Simulation summary

With ωB97X-D3(BJ), we obtain for the bimolecular gas-phase abstraction step SiCl3 + MoF5 → SiCl3F + MoF4 a Mo Hirshfeld charge (first product) of 1.01 e, a length of the new silicon–fluorine bond in the second reaction product of 1.58 Å, a Mayer bond index for the Si-F bond formed in the second product of 1.18 and a partial atomic charge of silicon in the second product (Hirshfeld method) of 0.42 e.